First-principles data

According to PET-MAD corrected by r2SCAN, by classical dynamics at 300 K, tetragonal AlPaO4 [I4_1/amd, No. 141] (temperature: 1200) has a coefficient of linear thermal expansion (CLTE) at room temperature from MD simulations using a DFT-corrected machine-learning potential of 5.2 ×10⁻⁶ K⁻¹.

At the DFT-r2SCAN level, InP3O9 [Cc] shows a mass per unit volume of 3.37 g/cc, a ΔE vs. competing phases of -69 meV atom⁻¹ and an atomisation energy per atom of 5.20 eV atom⁻¹. In experiments on it, the density is 3.41 g/cm³ (monoclinic, experimental density).